First-principles data

Formula & System & Functional & Remark & Barrier to jump into a neighbouring Ni vacancy [eV] \\
\hline
tungsten in place of an nickel atom in amorphous Ni$_{55}$W$_{45}$ & mean value over the sites sampled & RPBE on r²SCAN geometries & not checked against measurements; a learned potential made the glass; only 1 site gave a value; sites were chosen for an easy hop of the host's atom & 0.26 \\